Compound & Symmetry & Theory & Result \\
\hline
InSb2Te & C2/m & r2SCAN+rVV10 & DOS at E_F 0.36 per eV per atom \\
tetragonal Rb4FeS4 & P42/nmc & r2SCAN+rVV10 & m_h (∥ ab) 2.2 m_0; c-axis hole effective mass 4.5 m_0 \\
trigonal ordered GaSe0.5S0.5 & P-3m1 & r2SCAN+rVV10 & m_e* 0.53 m_0 \\
monoclinic K2ThSnS4 & P2/m & r2SCAN+rVV10 & energy above hull (E_hull) 34 meV/atom; cohesive energy E_c 4.58 eV atom⁻¹; calculated density 4.19 g/cm³; heat of formation with spin-orbit effects included -1.582 eV atom⁻¹ \\
orthorhombic YCoAl & Pnma & r²SCAN & atomic volume 18.4 A^3/atom \\
orthorhombic FrCoTiOF5 & Imma & r2SCAN+U & EFG V_zz (Ti) -11.5 ×10²¹ V/m²; η of the EFG at Ti 0.00; Ti quadrupolar coupling constant C_Q (absolute value) 68.6 MHz; highest pure quadrupole resonance frequency of titanium 14.7 MHz; EFG V_zz (O) 0.138 ×10²¹ V/m²; η of the EFG at O 0.38 \\
tetragonal Sr2La4Bi3O2 & I4/mmm & r2SCAN+rVV10 & EFG V_zz (Sr) -5.06 ×10²¹ V/m²; η of the EFG at Sr 0.00; Sr quadrupolar coupling constant C_Q (absolute value) 37.3 MHz; highest pure quadrupole resonance frequency of strontium 6.22 MHz; EFG V_zz (La) -12.4 ×10²¹ V/m²; η of the EFG at La 0.37 \\
orthorhombic Y2ScRu & Imm2 & r²SCAN & absorptive part of the interband relative permittivity at 3 eV 13; absorptive part of the interband relative permittivity at 5 eV 6.8 \\